Simulation summary

a free-standing (001) film of 6 cation layers cut from non-polar orthorhombic (Pbcn) HfO2, indexed on a 4.9 × 5.7 × 5.2 Å cell, with 2 H2O taken up on each face per 28 Å² cell
functional: r²SCAN+rVV10
remark: not checked against measurements
energy relative to the bulk monoclinic (P21/c) phase and free H2O at 0 K: 58.6 meV per cation
energy of the crystal that it was cut from relative to the bulk monoclinic (P21/c) phase: 120.4 meV per cation

clean (110) surface of tungsten, one impact of a neutral 25 eV Ar atom, normal incidence, aimed 0.1 Å from the topmost W atom, impact parameters 0.10 Å to top-layer W and 1.48 Å to W lying 2.1 Å below the top, slab temperature 0 K
functional: r²SCAN molecular dynamics
remark: not checked against measurements; one trajectory, not a mean
kinetic energy of the reflected Ar: 12.67 eV
share of its energy that the reflected Ar keeps: 50.7 %
exit angle of the reflected Ar (from the normal): 8 degrees
scattering angle of the reflected Ar (from its incident direction): 172 degrees

FeSi-type ruthenium monosilicide (space group P2_13, #198), bromine replacing silicon
functional: r²SCAN with HSE06 band edges
remark: a further charge may be stable; this method missed its lab check
highest stable charge: 1 e
lowest stable charge: 0.00 e

[TiCl5(H2O)]⁻(aq), singlet octahedral complex
functional: ωB97M-V/SMD//B3LYP-D4 with no outer waters
lowest Wiberg bond order from Ti to Cl: 0.75
highest Wiberg bond order from Ti to Cl: 0.97
Wiberg bond order from Ti to water: 0.28

non-crystalline In–Ga–Zn oxide with [In]:[Ga]:[Zn] = 2:1:1, In atom (bonded to 5 O; 3.49 Å from the defect) at an O vacancy holding one H (charge -1; as H on metal; the missing O was bonded to 2 Ga and 1 Zn; nearest metals Ga at 1.7 Å, Ga at 1.9 Å, Zn at 2.4 Å, Ga at 2.6 Å and Ga at 3.7 Å)
functional: r2SCAN
remark: such values missed their lab check, which had only other elements; a learned potential made the glass; the structure isn't a minimum in HSE06; metals trap two of the electrons, and in HSE06 such forms are almost never as stable as charge +1
quadrupole coupling C_Q of ¹¹⁵In: -334 MHz
field-gradient asymmetry η: 0.28

trisilicon tetranitride, Si knock-on, structure: β-Si3N4, coordination: 4 N, cell: 182 atoms, temperature: 0 K, knock-on direction: [-0.23 -0.31 0.54 1], angle from direction to a bonded neighbor: 41°, impact parameter: 0.8 Å to N 3.8 Å ahead
functional: r²SCAN molecular dynamics
remark: not checked against measurements; run without spin, though a magnetic state lies lower
energy stored in the relaxed damage (after a recoil of 56.3 eV): 14.99 eV

gaseous Ru(NH2)(OH)F4
functional: ωB97M-V//ωB97X-D3(BJ)
remark: spin-contaminated
ground-state spin multiplicity: 3

c-elemental silicon, carbon at an interstitial site adjacent to a substitutional arsenic impurity, charge 0, spin 1/2, about Cs symmetry, nucleus: As with 1 C at 1.90 Å and 2 Si at 2.34 Å, part of the defect, 1.9 Å from the atom with the most spin
functional: DD-PBE0 on HSE06 geometries
remark: sensitive to the k-mesh
quadrupole coupling eQVzz/h of ⁷⁵As: -92.2 MHz
net spin on the atom (in its Voronoi cell): 0.000 electrons